Simulation summary

compound & system & method & remark & energy relative to the wurtzite-type (B4) structure [meV per formula unit] \\
\hline
rock salt Al0.75Sc0.25N with Ca on 6.25% of the cation sites and compensating vacancies on 2.08% of the N sites & stress-free, one quasi-random Al33Sc12Ca3N47 cell & HSE06 on r2SCAN+rVV10 geometries & the same calculation in r2SCAN+rVV10 missed its lab check & 155.4 \\
Ca/Zr co-doped rocksalt GaN with 4.17% Ca and 4.17% Zr on the cation sites & zero pressure, one Ga₄₄Ca₂Zr₂N₄₈ SQS & DFT-PBEsol & the same calculation in r2SCAN+rVV10 missed its lab check & 701.8 \\
rock salt Al0.67Sc0.33N with compensating vacancies on 4.17% of the cation sites and compensating vacancies on 4.17% of the N sites & zero pressure, one Al₃₀Sc₁₆N₄₆ SQS & r2SCAN+rVV10 & this method missed its lab check & 44.3 \\
rock salt-type GaN:Sc (33.3% of cations) & zero pressure, one Ga₃₂Sc₁₆N₄₈ SQS & DFT-PBEsol & the same calculation in r2SCAN+rVV10 missed its lab check & 311.5 \\
Lu-substituted Al₀.₇₅Sc₀.₂₅N in the layered hexagonal phase, kept flat, with Lu at 8.33% cation-site occupancy & zero pressure, one Al₃₂Sc₁₂Lu₄N₄₈ SQS & r2SCAN+rVV10 & not checked against measurements & 107.9 \\
layered hexagonal (held flat) AlN with In on 16.7% of the cation sites & stress-free, one quasi-random Al40In8N48 cell & DFT-r2SCAN & not checked against measurements & 321.8 \\
zinc blende AlN with Ca on 18.8% of the cation sites and compensating vacancies on 6.25% of the N sites & stress-free, one quasi-random Al39Ca9N45 cell & DFT-PBEsol & not checked against measurements & 140.5 \\
Al₀.₆₇Sc₀.₃₃N in the flat-layer P6_3/mmc-type hexagonal structure (planarity imposed), cation sites 6.25% occupied by Ti and 2.08% vacant for charge neutrality & zero pressure, one Al₂₈Sc₁₆Ti₃N₄₈ SQS & r2SCAN+rVV10 & not checked against measurements & 34.4 \\
Mg/Ti co-doped rocksalt AlN with 25% Mg and 25% Ti on the cation sites & zero pressure, one Al₂₄Mg₁₂Ti₁₂N₄₈ SQS & r2SCAN+rVV10 & this method missed its lab check & 7.0 \\
layered hexagonal (held flat) AlN with Mg on 4.17% of the cation sites and V on 2.08% of the cation sites & stress-free, one quasi-random Al45Mg2VN48 cell & DFT-r2SCAN & not checked against measurements & 195.3 \\
Er-substituted AlN in the layered hexagonal phase, kept flat, with Er at 50% cation-site occupancy & zero pressure, one Al₂₄Er₂₄N₄₈ SQS & r2SCAN+rVV10 & not checked against measurements & 138.4 \\
ZB Al₀.₇₅Sc₀.₂₅N:Mg (Mg on 18.8% of cation sites, compensating V_N on 6.25% of N sites) & zero pressure, one Al₂₇Sc₁₂Mg₉N₄₅ SQS & HSE06 on r2SCAN+rVV10 geometries & not checked against measurements & 130.7 \\
rock salt-type Al₀.₈₃Sc₀.₁₇N:In (4.17% of cations) & zero pressure, one Al₃₈Sc₈In₂N₄₈ SQS & r2SCAN+rVV10 & this method missed its lab check & 253.0 \\
zinc and molybdenum co-doped zinc blende GaN, 6.25 at.% Zn and 2.08 at.% Mo on the cation sublattice & zero pressure, one Ga₄₄Zn₃MoN₄₈ SQS & HSE06 on r2SCAN+rVV10 geometries & not checked against measurements & 7.9 \\
ZB ZnO containing 25% calcium (cation basis) & zero pressure, one Zn₃₆Ca₁₂O₄₈ SQS & DFT-r2SCAN & not checked against measurements & 46.9 \\
layered hexagonal (held flat) GaN with Si on 6.25% of the cation sites and compensating vacancies on 2.08% of the cation sites & stress-free, one quasi-random Ga44Si3N48 cell & DFT-PBEsol & not checked against measurements & 436.6 \\
rocksalt GaN co-doped with 2.08% Be on the cation sublattice and 2.08% O on the anion sublattice & zero pressure, one Ga₄₇BeN₄₇O SQS & r2SCAN+rVV10 & this method missed its lab check & 877.5 \\
La-substituted Al₀.₇₅Sc₀.₂₅N in the layered hexagonal phase, kept flat, with La at 2.08% cation-site occupancy & zero pressure, one Al₃₅Sc₁₂LaN₄₈ SQS & r2SCAN+rVV10 & not checked against measurements & 141.3 \\
rock salt Zn0.67Mg0.33O with Y on 4.17% of the cation sites and compensating vacancies on 2.08% of the cation sites & stress-free, one quasi-random Zn29Mg16Y2O48 cell & DFT-r2SCAN & the same calculation in r2SCAN+rVV10 missed its lab check & 35.9 \\
layered hexagonal AlN alloyed with Ca and V (16.7% and 8.33% of the cation sublattice, respectively), flat layers imposed & zero pressure, one Al₃₆Ca₈V₄N₄₈ SQS & DFT-PBEsol & not checked against measurements & 181.2 \\
rock salt-type ZnO:Mg (50% of cations) & zero pressure, one Zn₂₄Mg₂₄O₄₈ SQS & HSE06 on r2SCAN+rVV10 geometries & the same calculation in r2SCAN+rVV10 missed its lab check & 40.7 \\
ZB GaN containing 50% scandium (cation basis) & zero pressure, one Ga₂₄Sc₂₄N₄₈ SQS & r2SCAN+rVV10 & not checked against measurements & 98.7 \\
zinc blende GaN with Zn on 8.33% of the cation sites and Zr on 8.33% of the cation sites & stress-free, one quasi-random Ga40Zn4Zr4N48 cell & DFT (LDA) & not checked against measurements & 6.0 \\
Cd-substituted ZnO in the layered hexagonal phase, kept flat, with Cd at 16.7% cation-site occupancy & zero pressure, one Zn₄₀Cd₈O₄₈ SQS & DFT-PBEsol & not checked against measurements & 115.3 \\
Al₀.₆₇Sc₀.₃₃N in the rock-salt (B1) structure with O replacing 12.5% of the anions and 4.17% of the cation sites left vacant for charge compensation & zero pressure, one Al₃₀Sc₁₆N₄₂O₆ SQS & DFT-r2SCAN & the same calculation in r2SCAN+rVV10 missed its lab check & 128.4 \\
Yb-substituted AlN in the layered hexagonal phase, kept flat, with Yb at 8.33% cation-site occupancy & zero pressure, one Al₄₄Yb₄N₄₈ SQS & DFT-r2SCAN & not checked against measurements & 215.9 \\
Sc-substituted GaN in the layered hexagonal phase, kept flat, with Sc at 58.3% cation-site occupancy & zero pressure, one Sc₂₈Ga₂₀N₄₈ SQS & DFT-PBEsol & not checked against measurements & 20.9 \\
ZB AlN containing 8.33% lanthanum (cation basis) & zero pressure, one Al₄₄La₄N₄₈ SQS & HSE06 on r2SCAN+rVV10 geometries & not checked against measurements & 48.9 \\
rock salt AlN with Cr on 25% of the cation sites & stress-free, one quasi-random Al36Cr12N48 cell & HSE06 on r2SCAN+rVV10 geometries & the same calculation in r2SCAN+rVV10 missed its lab check; a structure has almost no gap, so the k-mesh may be too coarse; an electronic state is unsure & -110.6 \\
ZB GaN containing 20.8% scandium (cation basis) & zero pressure, one Ga₃₈Sc₁₀N₄₈ SQS & DFT-r2SCAN & not checked against measurements & 43.2 \\
Zn-doped rocksalt Al₀.₆₇Sc₀.₃₃N with 18.8% cation substitution and charge-compensating vacancies on 6.25% of the nitrogen sites & zero pressure, one Al₂₃Sc₁₆Zn₉N₄₅ SQS & HSE06 on r2SCAN+rVV10 geometries & the same calculation in r2SCAN+rVV10 missed its lab check & 73.3 \\
rock salt AlN with Yb on 33.3% of the cation sites & stress-free, one quasi-random Al32Yb16N48 cell & DFT (LDA) & the same calculation in r2SCAN+rVV10 missed its lab check & 177.9 \\